Ti4CP2N [P-3m1] by DFT-HSE06 → average DOS within approximately ±0.2 eV of the Fermi level 0.341 states/eV per atom